* Na3Bi2Cl9 in P321: r2SCAN+rVV10 electrons per atom (filled shells, Bi 6s) 2.0, band centre from the valence band top (filled shells, Bi 6s) -9.07 eV, electrons per atom (filled shells, Bi 6p) 1.8, electrons per atom (filled shells, Cl 3p) 5.6, band centre from the valence band top (filled shells, Cl 3p) -1.88 eV
* C11H11F3N2O4S in No. 2: r2SCAN+rVV10 electrons per atom (filled shells, C 2p) 2.7, band centre from the valence band top (filled shells, C 2p) -5.47 eV, electrons per atom (filled shells, H 1s) 0.6, band centre from the valence band top (filled shells, H 1s) -6.67 eV, electrons per atom (filled shells, O 2p) 4.7, band centre from the valence band top (filled shells, O 2p) -4.25 eV
* AcMgOsO6 in No. 149: r2SCAN meta-GGA electrons per atom (filled shells, Ac 6d) 1.0, band centre from the valence band top (filled shells, Ac 6d) -4.30 eV, electrons per atom (filled shells, Ac 5f) 0.4, band centre from the valence band top (filled shells, Ac 5f) -3.67 eV, electrons per atom (filled shells, Os 5d) 4.8, band centre from the valence band top (filled shells, Os 5d) -6.51 eV
* SrCuP2 in Fmm2: r2SCAN meta-GGA electrons per atom (filled shells, Cu 3d) 9.7, band centre from the Fermi level (filled shells, Cu 3d) -3.17 eV, electrons per atom (filled shells, P 3p) 4.1, band centre from the Fermi level (filled shells, P 3p) -2.90 eV
* Sr2Pt4InSn3 in No. 115: r2SCAN meta-GGA electrons per atom (filled shells, Pt 5d) 9.2, band centre from the Fermi level (filled shells, Pt 5d) -3.32 eV, electrons per atom (filled shells, In 5s) 1.3, band centre from the Fermi level (filled shells, In 5s) -5.78 eV, electrons per atom (filled shells, In 5p) 2.2, band centre from the Fermi level (filled shells, In 5p) -3.23 eV
* NaSr2CrF8 in P21/c: r2SCAN+U electrons per atom (filled shells, Cr 3d) 3.9, band centre from the valence band top (filled shells, Cr 3d) -2.00 eV, electrons per atom (filled shells, F 2p) 5.7, band centre from the valence band top (filled shells, F 2p) -3.22 eV
* Tl2UTe3O12 in R-3m: r2SCAN meta-GGA electrons per atom (filled shells, Tl 6s) 1.9, band centre from the Fermi level (filled shells, Tl 6s) -5.42 eV, electrons per atom (filled shells, Tl 6p) 0.4, band centre from the Fermi level (filled shells, Tl 6p) -4.93 eV, electrons per atom (filled shells, U 6d) 1.5, band centre from the Fermi level (filled shells, U 6d) -5.54 eV
* Y2Ni2In in No. 65: r2SCAN meta-GGA electrons per atom (filled shells, Y 4d) 2.1, band centre from the Fermi level (filled shells, Y 4d) -2.22 eV, electrons per atom (filled shells, Ni 3d) 8.9, band centre from the Fermi level (filled shells, Ni 3d) -1.88 eV, electrons per atom (filled shells, In 5s) 1.2, band centre from the Fermi level (filled shells, In 5s) -5.72 eV
* La2Rh3PtSn4 in No. 115: r2SCAN meta-GGA electrons per atom (filled shells, La 5d) 2.0, band centre from the Fermi level (filled shells, La 5d) -2.33 eV, electrons per atom (filled shells, La 4f) 0.2, band centre from the Fermi level (filled shells, La 4f) -1.69 eV, electrons per atom (filled shells, Rh 4d) 8.5, band centre from the Fermi level (filled shells, Rh 4d) -2.32 eV
* PbBi2MgO6 in R3: r2SCAN meta-GGA electrons per atom (filled shells, Bi 6p) 1.4, band centre from the valence band top (filled shells, Bi 6p) -3.35 eV, electrons per atom (filled shells, O 2p) 5.0, band centre from the valence band top (filled shells, O 2p) -2.31 eV
* YbMgNiH4 in No. 198: r2SCAN meta-GGA electrons per atom (filled shells, H 1s) 1.3, band centre from the valence band top (filled shells, H 1s) -6.34 eV
* Hf3CoGa3Ge2 in No. 189: r2SCAN meta-GGA electrons per atom (filled shells, Hf 5d) 3.2, band centre from the Fermi level (filled shells, Hf 5d) -2.97 eV, electrons per atom (filled shells, Co 3d) 7.9, band centre from the Fermi level (filled shells, Co 3d) -2.41 eV, electrons per atom (filled shells, Ga 4s) 1.0, band centre from the Fermi level (filled shells, Ga 4s) -7.69 eV
* SrBe2F6 in No. 15: r2SCAN meta-GGA electrons per atom (filled shells, F 2p) 5.7, band centre from the valence band top (filled shells, F 2p) -1.98 eV
* C24H30Dy2O18P6 in P-1: r2SCAN+rVV10 electrons per atom (filled shells, Dy 5d) 1.1, band centre from the valence band top (filled shells, Dy 5d) -4.36 eV, electrons per atom (filled shells, H 1s) 0.6, band centre from the valence band top (filled shells, H 1s) -5.74 eV, electrons per atom (filled shells, C 2p) 3.0, band centre from the valence band top (filled shells, C 2p) -4.47 eV
* C6ON2S4F in Cmc21: r2SCAN+rVV10 electrons per atom (filled shells, C 2p) 2.2, band centre from the Fermi level (filled shells, C 2p) -7.07 eV, electrons per atom (filled shells, O 2p) 4.6, band centre from the Fermi level (filled shells, O 2p) -4.66 eV, electrons per atom (filled shells, N 2p) 3.3, band centre from the Fermi level (filled shells, N 2p) -5.43 eV
* ordered Hf3In0.5Al0.5 in No. 123: r2SCAN meta-GGA electrons per atom (filled shells, Al 3p) 2.4, band centre from the Fermi level (filled shells, Al 3p) -2.65 eV